Computed values

crystal & symmetry & case & functional & remark & E$_{vac}$ − E$_{F}$ [eV] \\
\hline
cubic Fe$_{3}$Sn & Pm$\bar{3}$m, No. 221 & (111) slab, 8.6 Å thick film & DFT-r2SCAN & - & 4.5 \\
TiFePt$_{2}$ & - & (100)-oriented film, thickness ≈ 8 Å, indexed as {110} in the underlying tetragonal cell & DFT (LDA) & doubtful & 4.6 \\